[rev-vdW-DF2] reaction SiHBr2* → SiHBr* + Br* on Si-terminated ZrSi2(021) (axes c < a < b) (remark: this method missed its lab check): activation barrier from the adsorbed reactant = 0.46 eV
[RPBE//rev-vdW-DF2] the reaction CH3CNHCH3* → CH3CNHCH2* + H* on Rh(111): activation barrier from the adsorbed reactant = 1.02 eV
[rev-vdW-DF2] the reaction CH3C(CH3)NCCH* → CH3C(CH3)N* + CHC* on Co/Si-terminated CoSi(100) (remark: this method missed its lab check; the barrier may be too low, as DFT didn't follow the whole path): activation barrier from the adsorbed reactant = 0.71 eV, energy of the transition state relative to the gas-phase reactant = -1.93 eV
[RPBE//rev-vdW-DF2] breakdown of CHNC already adsorbed on molybdenum (111) into CH* and CN*: activation barrier from the adsorbed reactant = 0.83 eV
[optB88-vdW//rev-vdW-DF2] dissociation of adsorbed CO2 into CO* and O* on Si-terminated CoSi2(111) (remark: the same calculation in rev-vdW-DF2 missed its lab check; the barrier may be too low, as DFT didn't follow the whole path): activation barrier from the adsorbed reactant = 0.69 eV, energy of the transition state relative to the gas-phase reactant = 0.07 eV
[optB88-vdW//rev-vdW-DF2] reaction Al(CH3CH(CH2)CH3)2(EtCp)* → Al(CH3CH(CH2)CH3)(EtCp)* + CH3CH(CH2)CH3* on Al/Ir-terminated IrAl(110) (remark: the same calculation in rev-vdW-DF2 missed its lab check; only an estimate, as no saddle converged): activation barrier from the adsorbed reactant = 0.56 eV, energy of the transition state relative to the gas-phase reactant = -2.55 eV
[optB88-vdW//rev-vdW-DF2] Al(CH3)3Cl* → Al(CH3)3* + Cl* on Al/Co-terminated CoAl(110) (remark: the same calculation in rev-vdW-DF2 missed its lab check; the barrier may be too low, as DFT didn't follow the whole path): activation barrier from the adsorbed reactant = 0.13 eV
[r2SCAN+rVV10//rev-vdW-DF2] dissociation of adsorbed SiBrCl into SiBr* and Cl* on Si-terminated NbSi2(10-12) (remark: the same calculation in rev-vdW-DF2 missed its lab check): activation barrier from the adsorbed reactant = 0.30 eV
[RPBE//rev-vdW-DF2] dissociation of adsorbed CH3N(CH3)CH2CHN(CH2)CH3 into CH3N(CH3)CH2CN(CH2)CH3* and H* on Si-terminated NiSi2(111): activation barrier from the adsorbed reactant = 1.36 eV
[rev-vdW-DF2] the reaction RuO3* → RuO2* + O* on Ru(0001) precovered with 9.8 O per nm², 1.02 nm² cell (remark: this method missed its lab check on clean surfaces' barriers): activation barrier from the adsorbed reactant = 0.46 eV, reverse activation barrier from the separately adsorbed products = 0.72 eV, energy of the transition state less that on the clean surface, both relative to the gas = 1.76 eV
[rev-vdW-DF2] H-transfer step from adsorbed SiHCl3 to the W(110) surface, SiHCl3* → SiCl3* + H* (remark: this method missed its lab check; it probably has a faster way to split; the saddle is mainly another motion than the bond's breaking): activation barrier from the adsorbed reactant = 0.13 eV, energy of the transition state relative to the gas-phase reactant = -0.42 eV
[optB88-vdW//rev-vdW-DF2] nitrogen transfer from adsorbed CH2N to the Si-terminated TiSi(210) surface (b < c < a setting) to form adsorbed CH2 (remark: the same calculation in rev-vdW-DF2 missed its lab check): activation barrier from the adsorbed reactant = 1.56 eV
[optB88-vdW//rev-vdW-DF2] dissociation of adsorbed CH2 into CH* and H* on Si-terminated Mo5Si3(110) (remark: the same calculation in rev-vdW-DF2 missed its lab check): activation barrier from the adsorbed reactant = 0.64 eV
[optB88-vdW//rev-vdW-DF2] the reaction Ir(C2H4)(Cp)* → Ir(C2H4)* + (Cp)* on Si-terminated IrSi(011) (axes b < a < c) (remark: the same calculation in rev-vdW-DF2 missed its lab check): activation barrier from the adsorbed reactant = 0.24 eV
[RPBE//rev-vdW-DF2] reaction Al(CH3)2(Cp)* → Al(CH3)(Cp)* + CH3* on Al-terminated γ-TiAl(110) (remark: the saddle has no imaginary mode on a rigid slab; the reactant is unbound in this method, so this means little; the top lies below the separated reactants or products): activation barrier from the adsorbed reactant = -0.01 eV
[rev-vdW-DF2] reaction RuCl* → Ru* + Cl* on Ru/Si-terminated CsCl-type RuSi(110) (remark: this method missed its lab check): activation barrier from the adsorbed reactant = 0.86 eV
[r2SCAN+rVV10//rev-vdW-DF2] the reaction CH3CH(CH3)NC(CH3)NC(CH2)CH3* → CH3CH(CH3)NC(CH3)NC(CH)CH3* + H* on Al/Ni-terminated NiAl(110) (remark: the same calculation in rev-vdW-DF2 missed its lab check): activation barrier from the adsorbed reactant = 0.76 eV
[RPBE//rev-vdW-DF2] the reaction RuH* → Ru* + H* on Al-terminated RuAl(100): activation barrier from the adsorbed reactant = 0.78 eV
[r2SCAN+rVV10//rev-vdW-DF2] reaction CHCCHCHC* → CCHCHC* + CH* on Mo/Si-terminated tetragonal MoSi2(110) (remark: the same calculation in rev-vdW-DF2 missed its lab check): activation barrier from the adsorbed reactant = 1.38 eV
[optB88-vdW//rev-vdW-DF2] H-transfer step from adsorbed CH3N(CH)CH3 to the Co(0001) surface, CH3N(CH)CH3* → CH3N(C)CH3* + H* (remark: the same calculation in rev-vdW-DF2 missed its lab check): activation barrier from the adsorbed reactant = 0.10 eV
[optB88-vdW//rev-vdW-DF2] loss of the CF3C(O)CC(CF3)O ligand from Cu(CF3C(O)CC(CF3)O)* to the Cu(111) surface, leaving Cu* (remark: the same calculation in rev-vdW-DF2 missed its lab check): activation barrier from the adsorbed reactant = 0.16 eV
[RPBE//rev-vdW-DF2] NH2N(ads) → NHN(ads) + H(ads) on ε-TaN(10-11) (N termination): activation barrier from the adsorbed reactant = 1.05 eV
[RPBE//rev-vdW-DF2] the reaction CH2C* → CHC* + H* on Mo/N-terminated β-Mo2N(001) (remark: the program warned about an electronic state): activation barrier from the adsorbed reactant = 0.90 eV
[optB88-vdW//rev-vdW-DF2] the reaction iPr-amd* → CH3CH(CH3)NCCH3* + CH3CH(CH3)N* on Ni/Si-terminated NiSi(111), iPr-amd: N,N'-diisopropylacetamidinate (remark: the same calculation in rev-vdW-DF2 missed its lab check): activation barrier from the adsorbed reactant = 0.48 eV
[optB88-vdW//rev-vdW-DF2] elementary step Al(CH3CH(CH3)O)Cl2* → Cl* + Al(CH3CH(CH3)O)Cl* on the Al termination of Al3Ti(110) (remark: the same calculation in rev-vdW-DF2 missed its lab check; the top lies below the separated reactants or products): activation barrier from the adsorbed reactant = 0.28 eV, energy of the transition state relative to the gas-phase reactant = -2.44 eV
[optB88-vdW//rev-vdW-DF2] the reaction H2* → 2 H* on Ir(111) precovered with 9.7 O per nm², 1.03 nm² cell (remark: the same calculation in rev-vdW-DF2 missed its lab check on clean surfaces' barriers; the barrier may be too high, as the path starts above the reactants' lowest state; a stray imaginary mode, so a lower structure may lie near; the layer rearranges into a higher form than its reference, and a lower one may exist; the search may have missed a lower arrangement of the layer; DFT didn't follow the whole path): activation barrier from the adsorbed reactant = 0.47 eV, energy of the transition state relative to the gas-phase reactant = 0.37 eV
[rev-vdW-DF2] SiF4* → SiF3* + F* on Si/Ti-terminated Ti5Si3(0001) (remark: this method missed its lab check; the program warned about an electronic state; the barrier may be too low, as DFT didn't follow the whole path): activation barrier from the adsorbed reactant = 0.10 eV, energy of the transition state relative to the gas-phase reactant = -1.37 eV
[rev-vdW-DF2] Si(CH3)3(a) → Si(CH3)2(a) + CH3(a), θ-CuAl2(001), Al termination (remark: this method missed its lab check): activation barrier from the adsorbed reactant = 0.96 eV
[RPBE//rev-vdW-DF2] reaction Ti(N(CH3)2)(NH3)(Cp)* → Ti(NH3)(Cp)* + N(CH3)2* on N/Ti-terminated TiN(100) (remark: a lower path, on which other bonds change too, may exist): activation barrier from the adsorbed reactant = 1.28 eV
[RPBE//rev-vdW-DF2] Al–I bond scission in AlI* to give Al* and I* on Al-terminated Al3Ta(110) (remark: the surface itself rearranges; the saddle has no imaginary mode on a rigid slab): activation barrier from the adsorbed reactant = 0.09 eV
[RPBE//rev-vdW-DF2] reaction N2* → 2 N* on Si-terminated C49-TiSi2(021) (axes a < c < b) (remark: the reactant is unbound in this method, so this means little): activation barrier from the adsorbed reactant = 0.13 eV
[RPBE//rev-vdW-DF2] the reaction CHCHO* → HCO* + CH* on Ni(111): activation barrier from the adsorbed reactant = 0.85 eV